First-principles data

O3 on Cu(100)-c(2×2)-Cl (0.5 ML Cl in fourfold hollows), coverage 0.99 per nm², intact by vdW-DF2 (remark: at best metastable, as a reacted form is lower in r2SCAN+rVV10; a bond of the surface opens) => length of the shortest adsorbate-to-surface O-Cu bond 2.01 Å